single Cl atom inserted into amorphous W2N, mean over cells, without zero-point energy by PBEsol on rescaled r2SCAN geometries (remark: not checked against measurements; the glass itself settled at a site, which makes this unsure; a cell of the glass isn't fully settled; the settled glass's own saddles weren't calculated, which makes the barrier unsure; a most stable site has a host atom moved to another place, and a lower one may have been missed; an unconverged hop may be higher; the glass itself settled at a saddle, which makes this unsure; leaves out a cell with no converged saddle; for H in metallic glasses such barriers are mostly above the measured ones; a learned potential made the glass) -> diffusion energy barrier 3.73 eV